Calculated properties

| crystal | symmetry | case | theory | remark | result |
|---|---|---|---|---|---|
| GaN | - | vacancy-Si pair (VGa–SiGa), charge 0, C1 symmetry, local vibrational mode: the highest of 7, mainly a stretch of N-Si | r2SCAN | the ground state's spin is unsure | Δω_harm (²⁸Si→³⁰Si at defect Si) -7.4 cm⁻¹; isotopic shift in harmonic frequency on replacing ¹⁴N with ¹⁵N at a site 1.70 Å from the defect's Si -22.4 cm⁻¹ |
| HfO2 | Pca21, no. 29 | H-Sr pair (H_i–Sr_Hf), charge -3, C1 symmetry, local vibrational mode: the highest of 3 | r2SCAN | - | Δω_harm (H→D at the defect) -423.1 cm⁻¹; harmonic isotopic frequency ratio ω_H/ω_D (D substituted for the H atom of the defect) 1.398 |